{"formula": "bare Mo(110) slab", "case": "reaction pyridine → C5H4N* + H* (by C-H scission), A = 1.12 nm² per cell", "xc": "r²SCAN+rVV10", "Bader charge of the reacting Mo atom at the transition state [e]": 0.30, "Bader charge of the reacting C atom at the transition state [e]": 0.03, "Bader charge of the reacting H atom at the transition state [e]": -0.15}
{"formula": "neutral loss of OH on electron ionization of gaseous SnCl(OH)2 (products: SnCl(OH)⁺ + OH + 2 e⁻)", "xc": "B2GP-PLYP-D3(BJ)//ωB97X-D3(BJ)", "remark": "not checked against measurements", "thermodynamic energy threshold E_thr at 0 K [eV]": 11.49}